Computed values

formula & symmetry & system & theory & remark & result \\
\hline
FrNa2SbS4 & I-42m & (100) surface, 7.3 Å film & r2SCAN+rVV10 & - & computed direct band gap 2.753 eV \\
ordered W$_{0.875}$Mo$_{0.125}$ & R$\bar{3}$m & Nb atom occupying a Mo lattice site, on 1 of 4 sublattice sites & GGA-PBEsol & doubtful & energy of substitution -0.39 eV \\
CuAgAl$_{2}$S$_{3}$Te & P1 & - & GW (G0W0@HSE06) & - & computed VBM–CBM gap 2.62 eV \\
Ru2Ni3PtAl6 & P4/mmm & Fe substituting for Ru, 1 in 8 & GGA-PBEsol & - & density of states within about 0.4 eV of the Fermi energy 0.427 states/eV per atom \\